DFT results

SiH(NMe2)3 adsorbed on Si(111), with one Cl on each top Si atom, molecular adsorption, coverage 0.87 nm⁻² by HSE06-D3//r2SCAN+rVV10 (remark: not checked against measurements; the gap nearly closes, so it's sensitive to the cell and method) → adsorption energy (negative if bound) -0.51 eV
H_i near the interfaces of HfO2 with a SiO2 interlayer on Si(110), 3.4 Å into the Si from interface 1, the upper (110) face of Si against SiO2, bonded to 2 Si at charge +1, bonded to 1 Si at charge -1, Fermi level at the VBM of Si, against H2 molecules by HISS (remark: one site in one model; not checked against measurements) → formation energy (q = +1) 0.58 eV, formation energy (q = 0) 1.68 eV
p(2×2)-reconstructed Ge(100) slab (initially adsorbate-free, tilted dimers) with O added at a surface density of 18.8 nm⁻², recoil ejection of GeO from the surface, outward-normal kick to the whole GeO group incl. shared ligands, 3 Ge-O and 1 O-Ge bonds to the surface, Ge 1.11 Å below the highest atom, 1.28 nm² cell, 0 K by r2SCAN+rVV10 on r2SCAN geometries (remark: the same calculation in r2SCAN missed its lab check on differences between elements' cohesive energies) → neutral GeO removal energy at frozen geometry 11.45 eV
amorphous Hf0.5Zr0.5O2 film on amorphous SiO2, Zr atom (bonded to 6 O at 1.92 to 2.25 Å; 2.2 Å from the defect's centre; 4.7 Å into the amorphous Hf0.5Zr0.5O2 from the other interface) at an O vacancy (charge +2; 5.6 Å into the amorphous Hf0.5Zr0.5O2 from the interface) in a stack by r2SCAN ΔSCF on HSE06 geometries (remark: atoms' shifts narrowly missed their lab check; one small model of the interface; includes a wider rearrangement of the stack) → Zr 3d binding energy shift with respect to the same atom without the defect 0.49 eV
Si-N cleavage reaction in silicon nitride wet etching by aqueous H2PO4⁻ (model cluster Si(NH2)(OH)2-NH2), 3 additional explicit H₂O, etchant at 1 mol L⁻¹, associative reaction path by r2SCAN-D4/SMD//B3LYP-D4 (remark: this method missed its lab check) → Gibbs free energy of the product complex relative to the separated reactants at 25 °C -83.6 kJ/mol
bare monoclinic ZrO2(001) substrate, ordered monolayer of the alcohol C10H5F17O (R-OH → RO* + H*, R = 1H,1H,2H,2H-perfluorodecyl, H* on a surface anion), 2-molecule cell, 2.48 molecules/nm² by rev-vdW-DF2 (remark: this kind of calculation missed its lab check; such tilts were far too large) → average chain tilt angle with respect to the surface normal 52 deg
hafnium zirconium oxide HfZrO4 (Cmmm), W-for-Hf substitution (W(Hf)) by r2SCAN (remark: the spin is unsure) → on-site magnetic moment of W in the -3 charge state, integrated over the PAW sphere 0.89 μB
RhCl3(ad) → RhCl2(ad) + Cl(ad) on Al/Rh-terminated RhAl(110) precovered with CH3CH(CH2)CH3 at 3.0 × 10¹⁴ cm⁻², 1.01 nm² surface supercell by harmonic transition-state theory on r2SCAN+rVV10//rev-vdW-DF2 (remark: the same calculation in rev-vdW-DF2 missed its lab check on clean surfaces' barriers; the layer rearranges into a higher form than its reference, and a lower one may exist; may be too fast, as any rise to the separated fragments isn't counted) → log10(reaction probability per collision from the gas) at 300 °C, site blocking by the layer ignored 0.0
beta-Si3N4 (P63/m), B-for-Si substitution complexed with a C-for-Si substitution (B(Si)–C(Si)), spin magnetic moments of 2 and 1 μB in charge states +1 and 0, respectively, metastable in charge state +1 by DD-r2SCAN (remark: such values missed their lab check) → vertical emission energy for radiative capture of an electron by the defect in charge state +1 4.89 eV, E_abs for hole photoemission to the valence band from q = +1 (vertical) 2.06 eV
hydroxylated (001)-oriented monoclinic HfO2 surface with 7.6 × 10¹⁴ bridging OH/cm², band of the bend of OH bonded to two Hf (the 3rd highest in wavenumber of 4 such; 3 modes per cell) at the reacting site after the step O-H* + MoO2Cl2 → O-MoO2Cl* + HCl, 1.1 nm² supercell by PBEsol (remark: such values missed their lab check in r2SCAN+rVV10; the product may have lower forms) → intensity-weighted band centre (harmonic) 786 cm-1
C (Fd-3m), O on C's site next to Sn on C's site, charge -2, C1 but nearly Cs symmetry by PBEsol at r2SCAN's lattice → oxygen–carbon bond distance in the defect center 1.273 Å
the reaction Rh(acac)(cod)* + O* → Rh(acac)* + cyclo[CH(O)CH2CH2CHCHCH2CH2CH]* on Rh(100), acac: acetylacetonate, cod: 1,5-cyclooctadiene by rev-vdW-DF2 (remark: this method puts whole depositions too far uphill) → reaction energy relative to isolated adsorbed species, without coadsorbate interactions 0.34 eV